formula  system  method  remark  result
uncovered Ge(100)-p(2×2) with buckled surface dimers  reaction SiH(NMe2)3 → SiH(NMe2)2* + NMe2* (dissociative adsorption), 1.28 nm² surface cell  r2SCAN+rVV10  not checked against measurements  adsorption energy before reaction (negative if bound) -1.58 eV; reaction energy (from the separated reactants to the product) -1.30 eV; reaction energy (from the separated reactants to the product, at the best site found) -1.62 eV
Si0.5Ge0.5(100)-(2×1):Cl (one Cl per dimer atom)  etch step (*Si)2GeCl2 + HCl(g) → (*Si)GeCl3 + *SiH (HCl breaking the Ge-Si back bond; once the site has reacted with 1 HCl), fourfold-coordinated Ge, initially 2.17/2.19 Å from its Cl neighbors and 2.41/2.43 Å from its Si neighbors, 2.43 Å bond dissociates, 1.22 nm² simulation cell  RPBE//r2SCAN+rVV10  not checked against measurements; includes the strain of a crowded layer; one random arrangement of the alloy  adsorption energy before reaction (negative if bound) 0.05 eV; reaction energy (from the separated reactants to the product) 0.30 eV
hydroxyl-covered β-Ga2O3(010) surface bearing 5.8 terminal and 5.8 bridging OH groups nm⁻²  reaction O-H* + AlMe3 → O-AlMe2* + CH4 (first ligand exchange), 1.37 nm² surface cell  r2SCAN+rVV10  not checked against measurements  adsorption energy before reaction (negative if bound) -1.57 eV; reaction energy (from the separated reactants to the separated products) -3.10 eV; reaction energy (from the separated reactants to the separated products, at the best site found) -3.17 eV; reaction energy (from the separated reactants to the adsorbed products, before desorption) -3.30 eV; desorption energy of the gaseous product 0.20 eV
(111)A-oriented GaAs with a clean 2×2 surface  reaction Ga(CH3)3(g) → Ga(CH3)2* + CH3* (dissociative adsorption; Ga(CH3)2 goes to the As atom and CH3 to the Ga atom) at two bonded surface atoms (bare Ga and bare As), 1.66 nm² surface cell  rev-vdW-DF2//r2SCAN+rVV10  not checked against measurements  adsorption energy before reaction (negative if bound) -0.53 eV; reaction energy (from the separated reactants to the product) -0.89 eV
clean (2×2)-reconstructed InN(0001) with indium adatoms  reaction N2H4(g) → NH2* + NH2* (dissociative adsorption; NH2 goes to the In rest atom and NH2 to the In adatom) at an adatom and the nearest rest atom (bare In and bare In), 1.30 nm² surface cell  r2SCAN+rVV10  not checked against measurements  adsorption energy before reaction (negative if bound) -1.92 eV; reaction energy (from the separated reactants to the product) -3.74 eV
amorphous SiO2 surface with a coverage of 4.1 OH/nm²  etch step (*O)SiCl3 + Cl2(g) → *OCl + SiCl4(g) (Cl2 breaking the last Si-O back bond; once the site has reacted with 2 HCl), at the Si atom initially bonded to one O (1.61 Å) and three Cl (2.01, 2.03, 2.04 Å), 1.61 Å bond cleaved, 1.45 nm² surface cell  RPBE//r2SCAN+rVV10  not checked against measurements; one patch of a glass that a learned potential made; one site of one small amorphous model; the surface is metastable, as it has a lower form  adsorption energy before reaction (negative if bound) 0.07 eV; reaction energy (from the separated reactants to the separated products) 1.06 eV; reaction energy (from the separated reactants to the separated products, at the best site found) 1.00 eV; reaction energy (from the separated reactants to the adsorbed products, before desorption) 1.25 eV; desorption energy of the gaseous product -0.18 eV
OH-covered bixbyite In2O3(111), bridging OH site density 3.4 per nm²  reaction O-SnBr3* + H2O → O-SnBr2(OH)* + HBr (co-reactant's ligand exchange; following O-H* + SnBr4 → O-SnBr3* + HBr; the grafted Sn is bonded to one O and one OH of the surface), 1.78 nm² surface cell  rev-vdW-DF2//r2SCAN+rVV10  not checked against measurements  adsorption energy before reaction (negative if bound) -0.94 eV; reaction energy (from the separated reactants to the separated products) 0.67 eV; reaction energy (from the separated reactants to the adsorbed products, before desorption) 0.41 eV; desorption energy of the gaseous product 0.27 eV
H-terminated 4H-SiC(0001) with bilayer steps  reaction AlCH3(g) + H* → AlH(CH3)* (insertion in a surface bond) at a surface C atom at a step's edge, 2.62 nm² surface cell  rev-vdW-DF2//r2SCAN+rVV10  not checked against measurements  adsorption energy before reaction (negative if bound) -0.28 eV; reaction energy (from the separated reactants to the product) -1.18 eV
Si(100)-(2×1) passivated with one H per dimer atom (two per dimer)  etch step (*Si)SiCl3 + Cl(g) → *Si• + SiCl4(g) (Cl• breaking the last Si-Si back bond; once the site has reacted with 2 HCl), 1.18 nm² surface cell  rev-vdW-DF2//r2SCAN+rVV10  not checked against measurements; without the halogen atom's spin-orbit coupling  adsorption energy before reaction (negative if bound) -0.44 eV
hydroxylated (-111) surface of monoclinic HfO2, bearing 2.3 terminal and 2.3 bridging OH groups per square nanometre  reaction O-Hf(OtBu)3* + H2O → O-Hf(OH)(OtBu)2* + tBuOH (co-reactant's ligand exchange; following O-H* + Hf(OtBu)4 → O-Hf(OtBu)3* + tBuOH; the grafted Hf is bonded to two O of the surface), 1.31 nm² surface cell  ωB97M-V//r2SCAN+rVV10  not checked against measurements  adsorption energy before reaction (negative if bound) -1.35 eV; reaction energy (from the separated reactants to the separated products) -0.13 eV; reaction energy (from the separated reactants to the adsorbed products, before desorption) -1.47 eV; desorption energy of the gaseous product 1.34 eV
GaN(0001) surface with OH on three out of every four top Ga atoms and H2O on the fourth  reaction O-H* + AlMe3 → O-AlMe2* + CH4 (first ligand exchange), 1.05 nm² surface cell  RPBE//r2SCAN+rVV10  not checked against measurements; other bonds change too; the polar slab has an unscreened field  adsorption energy before reaction (negative if bound) -0.17 eV
unpassivated surface of amorphous InGaZnO4  etch step NF3(g) → F (on 2 Zn) + NF2 (on 1 O) (NF3 breaking its N-F bond), 1.16 nm² surface cell  RPBE//r2SCAN+rVV10  not checked against measurements; one patch of a glass that a learned potential made  adsorption energy before reaction (negative if bound) 0.14 eV; reaction energy (from the separated reactants to the product) -1.39 eV
diamond(100)-(2×1), with one F on each dimer atom  etch step F(g) → F (on the site's own C), with the surface's C-C parted (the first reaction of F• near the C-C back bond of (*C)2(*CF)CF), 1.01 nm² cell  rev-vdW-DF2//r2SCAN+rVV10  not checked against measurements  adsorption energy before reaction (negative if bound) -0.16 eV; reaction energy (from the separated reactants to the product) 1.17 eV
clean GaP(001)-2×4 with mixed dimers  reaction CBr4(g) → CBr3* + Br* (dissociative adsorption; CBr3 goes to the P atom and Br to the Ga atom) at the two atoms of one dimer (bare Ga and bare P), 2.36 nm² cell  rev-vdW-DF2//r2SCAN+rVV10  not checked against measurements  adsorption energy before reaction (negative if bound) -0.69 eV; reaction energy (from the separated reactants to the product) -2.48 eV
bare InAs(110) slab  etch step CH3Cl(g) → CH3 (on 1 As) + Cl (on 1 In) (CH3Cl breaking its C-Cl bond), 1.57 nm² surface cell  RPBE//r2SCAN+rVV10  not checked against measurements  adsorption energy before reaction (negative if bound) 0.03 eV; reaction energy (from the separated reactants to the product) -0.76 eV
AlN (10-10) surface, otherwise clean  reaction SiH4(g) + NH2* → NH(SiH3)* + H2(g) (exchange with a surface group; the two bonds swap partners) at a surface Al atom, neighbouring N site occupied by H, cell area 1.23 nm²  RPBE//r2SCAN+rVV10  not checked against measurements  adsorption energy before reaction (negative if bound) -0.05 eV
ZrO2(-111) (monoclinic phase, bare surface)  ligand transfer O* + COF2 → O-COF* + F*, which hands F to a top Zr atom (originally bonded to 6 O), 1.33 nm² surface cell  r2SCAN+rVV10  not checked against measurements  adsorption energy before reaction (negative if bound) -1.80 eV; reaction energy (from the separated reactants to the product, at the best site found) -3.07 eV
five-coordinate site of α-AlF3(01-12)  ligand transfer F* + SiCl3(CH3) → Cl* + SiFCl2(CH3), which hands Cl to a top Al atom (originally bonded to 5 F), 1.92 nm² surface cell  rev-vdW-DF2//r2SCAN+rVV10  not checked against measurements  adsorption energy before reaction (negative if bound) -0.68 eV; reaction energy (from the separated reactants to the adsorbed products, before desorption) -0.50 eV
clean GaAs(110)  reaction AsH3(g) → AsH2* + H* (dissociative adsorption; AsH2 goes to the In atom and H to the As atom) at two bonded surface atoms (bare In and bare As), 1.35 nm² cell  HSE06-D3(BJ)//r2SCAN+rVV10  not checked against measurements  adsorption energy before reaction (negative if bound) -0.79 eV; reaction energy (from the separated reactants to the product) -0.85 eV
(110) surface of ZnF2  ligand transfer F* + SOCl2 → Cl* + SOFCl, which hands Cl to a top Zn atom (originally bonded to 5 F), 1.65 nm² surface cell  r2SCAN+rVV10  not checked against measurements  adsorption energy before reaction (negative if bound) -1.14 eV; reaction energy (from the separated reactants to the separated products) -0.16 eV; reaction energy (from the separated reactants to the adsorbed products, before desorption) -0.52 eV; desorption energy of the gaseous product 0.36 eV; reaction energy (from the separated reactants to the separated products, in the surface's lowest form found) -0.31 eV
(0001)-oriented beta-Si3N4 with surface concentrations of 6.0 NH2/nm2 and 6.0 NH/nm2  reaction N-H* + Ta(NtBu)(NMe2)3 → N-Ta(NtBu)(NMe2)2* + HNMe2 (first ligand exchange), 1.50 nm² supercell  HSE06-D3(BJ)//r2SCAN+rVV10 with a ωB97M-V cluster correction  not checked against measurements  adsorption energy before reaction (negative if bound) -0.96 eV; reaction energy (from the separated reactants to the separated products) -0.85 eV; reaction energy (from the separated reactants to the adsorbed products, before desorption) -0.96 eV; desorption energy of the gaseous product 0.11 eV
adsorbate-free Ni(111)  reaction H2 → H* + H* (dissociative adsorption), 0.83 nm² surface cell  r2SCAN+rVV10  not checked against measurements  adsorption energy before reaction (negative if bound) -0.34 eV; reaction energy (from the separated reactants to the product) -1.20 eV
hydroxylated wurtzite ZnO(0001), OH_br density = 5.6 nm⁻² (br = bridging)  reaction O-InCl2* + H2O → O-InCl(OH)* + HCl (co-reactant's ligand exchange; following O-H* + InCl3 → O-InCl2* + HCl; the grafted In is bonded to one O and one OH of the surface), 1.08 nm² surface cell  rev-vdW-DF2//r2SCAN+rVV10  not checked against measurements; the polar slab has an unscreened field  adsorption energy before reaction (negative if bound) -1.22 eV; reaction energy (from the separated reactants to the separated products) 0.75 eV; reaction energy (from the separated reactants to the separated products, at the best site found) 0.67 eV
otherwise H-covered Ge(001)-2×1  reaction GeCl4(g) → GeCl3* + Cl* (dissociative adsorption; GeCl3 goes to the Sn atom and Cl to the Ge atom) at neighbouring atoms of two dimers in one row (bare Ge and bare Sn), 2.56 nm² cell  rev-vdW-DF2//r2SCAN+rVV10  not checked against measurements  adsorption energy before reaction (negative if bound) -0.43 eV; reaction energy (from the separated reactants to the product) -2.07 eV